Computed values

Task: estimate the r²SCAN+rVV10 + transition-state theory with a kT/h prefactor result for near-interfacial V_O in a stack of nitrided SiO₂ on the polar basal planes of 4H-SiC (2.1 Å into the amorphous SiO2 from interface 1, the Si face, (0001), of 4H-SiC against nitrided SiO2, total charge 0, reaction: Si-Si + H2O → Si-OH + H-Si) (remark: one path at one site in one model; not checked against measurements).
Answer: log10(kf/s⁻¹) with zero-point energy correction at 125 °C 4.5, log10(kf/s⁻¹) with zero-point energy correction at 400 °C 8.1, common logarithm of the zero-point-corrected back-reaction rate in s⁻¹ at 125 °C -19.7 and common logarithm of the zero-point-corrected back-reaction rate in s⁻¹ at 400 °C -6.2

Task: estimate the RPBE + transition-state theory with a kT/h prefactor result for a Ge dangling bond with three Ge back-bonds in the near-interface region of Ge(001) covered by HfO₂ (0.7 Å into the Ge from interface 2, the lower (001) face of Ge against HfO2, total charge 0, reaction: Ge-H + H2O → Ge-OH + H2) (remark: one path at one site in one model; may include a change elsewhere in the stack; not checked against measurements).
Answer: log10(kf/s⁻¹) with zero-point energy correction at 125 °C 1.5, log10(kf/s⁻¹) with zero-point energy correction at 400 °C 6.4, common logarithm of the zero-point-corrected back-reaction rate in s⁻¹ at 125 °C -9.7 and common logarithm of the zero-point-corrected back-reaction rate in s⁻¹ at 400 °C -0.2